Calculated properties

## C21H15FO2S (space group P21)
r2SCAN+rVV10 results
mean Bader charge (C): 0.03 e
mean Bader charge (H): 0.07 e
mean Bader charge (O): -1.24 e
mean Bader charge (S): 1.38 e
mean Bader charge (F): -0.70 e

## Pd14TiHf (space group P4/mmm)
r²SCAN results
mean Bader charge (Hf): 1.87 e
mean Bader charge (Ti): 1.62 e
mean Bader charge (Pd): -0.25 e

## MoVSi (space group P-62m)
r²SCAN results
mean Bader charge (V): 0.83 e
mean Bader charge (Mo): 0.20 e
mean Bader charge (Si): -1.03 e

## Cd5Mn3Cl16 (space group Cm)
r2SCAN+U+rVV10 results
mean Bader charge (Cd): 1.22 e
mean Bader charge (Mn): 1.46 e
mean Bader charge (Cl): -0.66 e

## GaIr4Nb3 (space group P4/mmm)
r²SCAN results
mean Bader charge (Nb): 1.27 e
mean Bader charge (Ir): -1.15 e
mean Bader charge (Ga): 0.80 e

## Zn8Ag3 (space group C2/m)
r²SCAN results
mean Bader charge (Ag): -0.37 e
mean Bader charge (Zn): 0.14 e

## ZnCo3La3 (space group Cmcm)
r²SCAN results
mean Bader charge (La): 1.06 e
mean Bader charge (Co): -0.87 e
mean Bader charge (Zn): -0.56 e

## SnTiAg2S4 (space group Pmn21)
r²SCAN results
mean Bader charge (Ag): 0.46 e
mean Bader charge (Ti): 1.78 e
mean Bader charge (Sn): 1.13 e
mean Bader charge (S): -0.96 e

## Pb5P3O12Br (space group P63/m)
r²SCAN results
mean Bader charge (Pb): 1.50 e
mean Bader charge (P): 3.84 e
mean Bader charge (O): -1.53 e
mean Bader charge (Br): -0.65 e

## Al2Cu2PdCoHf2 (space group P-4m2)
r²SCAN results
mean Bader charge (Hf): 1.53 e
mean Bader charge (Co): -1.43 e
mean Bader charge (Pd): -1.84 e
mean Bader charge (Cu): -1.00 e
mean Bader charge (Al): 1.10 e

## CoB (space group Pnma)
r²SCAN results
mean Bader charge (Co): 0.23 e
mean Bader charge (B): -0.23 e

## TcBaO4 (space group I41/a)
r²SCAN results
mean Bader charge (Ba): 1.69 e
mean Bader charge (Tc): 2.41 e
mean Bader charge (O): -1.02 e

## NpB2O6 (space group C2)
r2SCAN+rVV10 results
mean Bader charge (Np): 2.95 e
mean Bader charge (B): 2.43 e
mean Bader charge (O): -1.30 e

## Al2Si2O7 (space group C2/c)
r²SCAN results
mean Bader charge (Al): 2.60 e
mean Bader charge (Si): 3.34 e
mean Bader charge (O): -1.70 e

## Bi2Y3Sb (space group P-3m1)
r2SCAN+rVV10 results
mean Bader charge (Y): 1.72 e
mean Bader charge (Bi): -1.69 e
mean Bader charge (Sb): -1.78 e

## C26H24N6O8 (space group P-1)
r2SCAN+rVV10 results
mean Bader charge (C): 0.29 e
mean Bader charge (H): 0.17 e
mean Bader charge (O): -0.89 e
mean Bader charge (N): -0.75 e

## Sr3Pt2Sb4 (space group C2/m)
r2SCAN+rVV10 results
mean Bader charge (Sr): 1.39 e
mean Bader charge (Pt): -1.16 e
mean Bader charge (Sb): -0.46 e

## C7H10N2O6 (space group P21)
r2SCAN+rVV10 results
mean Bader charge (C): 0.92 e
mean Bader charge (H): 0.37 e
mean Bader charge (O): -1.24 e
mean Bader charge (N): -1.35 e

## Mo6PbS8 Chevrel phase
r²SCAN results
mean Bader charge (Pb): 1.20 e
mean Bader charge (Mo): 1.03 e
mean Bader charge (S): -0.92 e

## Mn5Ti4Hf (space group P4/mmm)
r²SCAN results
mean Bader charge (Hf): 0.83 e
mean Bader charge (Ti): 1.06 e
mean Bader charge (Mn): -1.01 e

## Co4ScP2 (space group P42/mnm)
r²SCAN results
mean Bader charge (Sc): 1.64 e
mean Bader charge (Co): 0.03 e
mean Bader charge (P): -0.88 e

## TcLaSiN (space group P4/nmm)
r²SCAN results
mean Bader charge (La): 1.79 e
mean Bader charge (Tc): -0.31 e
mean Bader charge (Si): 0.58 e
mean Bader charge (N): -2.06 e

## cotunnite (PbCl2)
r2SCAN+rVV10 results
mean Bader charge (Pb): 1.36 e
mean Bader charge (Cl): -0.68 e

## C9H18CoN3OS2 (space group P-1)
r2SCAN+rVV10 results
mean Bader charge (N): -0.67 e
mean Bader charge (H): 0.04 e
mean Bader charge (Co): 0.97 e
mean Bader charge (C): 0.18 e
mean Bader charge (O): -0.48 e
mean Bader charge (S): -0.43 e